DFT results

## sodium indium sulfide (NaInS$_2$) (R$\bar{3}$m, rhombohedral)
GGA-PBEsol results
bulk modulus: 51 GPa